When V_O+NH near the interface of amorphous HfO₂ on amorphous InGaZn₄O₇ (0.2 Å deep in a-HfO₂, measured from interface 1) is calculated with TASK (remark: one site in one model; one charge is only metastable; the glass itself may hold the carrier; the passivant doesn't stay bonded at the defect; the same calculation in HSE06 missed its lab check), the defect level (+1/0) above EV of a-InGaZn₄O₇ is -0.30 eV.
When oxygen interstitial near the heterointerface of an amorphous Al₂O₃ film on amorphous InGaZn₄O₇ (7.0 Å into the amorphous InGaZn4O7 from interface 2, bonded to 1 In + 3 Zn at charge +2, bonded to 1 Ga + 2 In + 1 Zn at charge -2) is calculated with TASK (remark: one site in one model; a metastable level in HSE06; the glass itself may hold the carrier; the defect moves or rebonds away from this site; the same calculation in HSE06 missed its lab check), the defect level (0/-1) above EV of a-InGaZn₄O₇ is 0.56 eV.